Task: estimate the CCSD(T)//ωB97X-D3(BJ) result for dissociative ionization of gaseous BCl3(AsH3) to BCl3⁺ + AsH3 + 2e⁻ by electron impact (remark: not checked against measurements).
Answer: 0 K thermochemical threshold energy 11.47 eV

Q: What does PBE0-D3(BJ)//ωB97X-D3(BJ) give for dissociative electron ionisation of isolated Fe(CO)4(PH3) (products: Fe(CO)3(PH3), CO⁺, 2 e⁻) (remark: not checked against measurements; the double hybrid and the other functionals disagree; a ground state's spin is unsure)?
A: The 0 K thermochemical threshold energy is 15.51 eV.

Task: estimate the ωB97M-V//ωB97X-D3(BJ) result for the gas-phase dissociative ionization e⁻ + IrCp(CO)(NH3) → IrCp(CO) + NH3⁺ + 2 e⁻ (remark: not checked against measurements; a ground state's spin is unsure).
Answer: 0 K thermochemical threshold energy 11.64 eV

Q: What does B2GP-PLYP-D3(BJ)//ωB97X-D3(BJ) give for the electron-impact fragmentation of SbO2F gas into the cation SbO2⁺ and the atomic anion F⁻ (remark: not checked against measurements; a ground state's spin is unsure)?
A: The 0 K thermochemical threshold energy is 10.65 eV.

Task: estimate the ωB97M-V//ωB97X-D3(BJ) result for the gas-phase DEA reaction CH2F + e⁻ → CHF + H⁻ (remark: not checked against measurements).
Answer: 0 K thermochemical threshold energy 3.22 eV

Task: estimate the CCSD(T)//ωB97X-D3(BJ) result for electron-induced heterolytic cleavage of gas-phase Hf(OH) into the Hf cation and the OH anion (remark: not checked against measurements; an atom's spin-orbit lowering may be too small).
Answer: 0 K thermochemical threshold energy 10.39 eV

Task: estimate the ωB97M-V//ωB97X-D3(BJ) result for e + SiH2FBr → F + SiH2Br+ + 2e (dissociative ionization, gas phase) (remark: not checked against measurements).
Answer: 0 K thermochemical threshold energy 14.21 eV

Q: What does PBE0-D3(BJ)//ωB97X-D3(BJ) give for electron-impact ion-pair formation of N⁺ and S⁻ from gas-phase NS (remark: not checked against measurements)?
A: The 0 K thermochemical threshold energy is 17.43 eV.